Calculated properties

Crystal; System; Method; Remark; Share of the named motion in the band [%]
α-cristobalite SiO2(101) surface with 4.9 single silanol groups per nm²; band of the torsion of SeH bonded to Hf (one mode per cell) at the reacting site after the step O-HfCl3* + H2Se → O-HfCl2(SeH)* + HCl (earlier: HfCl4 binds at O-H and loses Cl as HCl), 1.6 nm² cell; r2SCAN+rVV10; "the product may have lower forms; less sure, as it couples to atoms that were held"; 70